{"formula": "YLi₂CsBr₆", "sg": "#1", "case": "Zn(Li) defect (site 2 of 2), 1 out of 6", "xc": "DFT-PBEsol", "net spin moment of the cell [μB]": 1, "largest spin moment on one atom [μB]": 0.336}
{"formula": "24R-SiC", "sg": "#160", "case": "Ga(Si) defect (site 3 of 8), 12.5% Ga doping", "xc": "DFT-r2SCAN", "remark": "doubtful", "net spin moment of the cell [μB]": 0.292, "largest spin moment on one atom [μB]": 0.177}
{"formula": "α-FeSO₄", "case": "neutral Fe(S) defect, 36-site supercell", "xc": "r²SCAN+rVV10", "net spin moment of the cell [μB]": 32, "largest spin moment on one atom [μB]": 3.858}
{"formula": "CrMgF₆", "sg": "#148", "case": "Fe(Cr) defect, 1 out of 4", "xc": "LDA+U", "net spin moment of the cell [μB]": 10, "largest spin moment on one atom [μB]": 3.719}
{"formula": "Al₃Ga₅N₇P", "sg": "#156", "case": "Fe(Ga) defect (site 2 of 5), 20% Fe doping", "xc": "DFT-PBEsol", "remark": "doubtful: the moment doesn't fit the electron count, so bands are partly filled on this k-mesh", "net spin moment of the cell [μB]": 3.667, "largest spin moment on one atom [μB]": 3.146}
{"formula": "NiRb₂Cl₅", "sg": "#107", "case": "S(Cl) defect (site 2 of 2), 1 out of 20", "xc": "DFT-r2SCAN", "net spin moment of the cell [μB]": 5, "largest spin moment on one atom [μB]": 0.862}
{"formula": "Co₂PbF₆", "sg": "#162", "case": "neutral Pbᵢ defect, 27-site supercell", "xc": "DFT-PBEsol", "net spin moment of the cell [μB]": 18, "largest spin moment on one atom [μB]": 2.516}
{"formula": "VAgBeO₄", "sg": "#82", "case": "neutral Beᵢ defect, 35-site supercell", "xc": "r²SCAN+D3(BJ)-ATM", "net spin moment of the cell [μB]": 2, "largest spin moment on one atom [μB]": 0.764}
{"formula": "Tl3NbO4", "sg": "Imm2", "case": "Hg substituting for Tl (3-fold site), 1 in 12", "xc": "DFT-r2SCAN", "net spin moment of the cell [μB]": 1, "largest spin moment on one atom [μB]": 0.186}
{"formula": "NiAs-type MgTe", "sg": "#194", "case": "Rh(Mg) defect, 1 out of 18", "xc": "revM11", "net spin moment of the cell [μB]": 1, "largest spin moment on one atom [μB]": 0.720}
{"formula": "SnVSe₄", "case": "S(Se) defect (next to 2 Sn and 1 V) in a sheet, 6.25% S doping", "xc": "DFT-HSE06", "net spin moment of the cell [μB]": 5, "largest spin moment on one atom [μB]": 1.588}
{"formula": "PdCa₄O₆", "sg": "#167", "case": "La(Ca) defect (6-fold site), 1 out of 16", "xc": "r²SCAN+D3(BJ)", "net spin moment of the cell [μB]": 1, "largest spin moment on one atom [μB]": 0.261}